DFT results

amorphous HfO2 with 6.7 OH per 100 Å² of surface, reaction O-H* + HfCl4 → O-HfCl3* + HCl at a full inhibitor layer of imidazole (bound by imidazole + OH* → C3H3N2* + H2O; 3.3 per nm²), 1.19 nm² cell, gas at 10 Pa by transition-state theory on rev-vdW-DF2//r2SCAN+rVV10 (remark: not checked against measurements; an unconfirmed saddle; one patch of a glass that a learned potential made; the separated products may be too high; with estimated vibrations) → log10 of the site-normalized net reaction rate in s⁻¹ at 150 °C, with competing channels neglected -2.0, log10 of the site-normalized net reaction rate in s⁻¹ at 250 °C, with competing channels neglected 0.9, log10 of the site-normalized net reaction rate in s⁻¹ at 350 °C, with competing channels neglected 2.8
clean TiN (100) facet, reaction Ru(tmm)(CO)3 → Ru(tmm)(CO)2* + CO* (Ru(tmm)(CO)3 = tricarbonyl(trimethylenemethane)ruthenium) at a full inhibitor layer of CF3C2H4SH (bound by CF3C2H4SH → C3H4SF3* + ½ H2; 5.6 per nm²), less one molecule per cell,, 1.78 nm² cell by optB88-vdW//r2SCAN+rVV10 (remark: not checked against measurements; a structure isn't fully relaxed; from a constrained structure, not a true saddle; its electronic state is in doubt) → ΔE‡ (from the adsorbed state) 3.27 eV